Simulation summary

## CuCoScF7 (P-1)
r2SCAN+U results
largest local moment: 2.61 Bohr magnetons
J$_{s}$: 0.19 T
energy of the lowest non-ferromagnetic order relative to the ferromagnetic state: -17 meV per magnetic atom